Calculated properties

- Ni5AsTe2 (I4/mmm, No. 139), free-standing 2D crystal, 1-layer: optB88-vdW (remark: doubtful: it includes the strain energy of another functional's geometry) energy of formation 0.0 eV per atom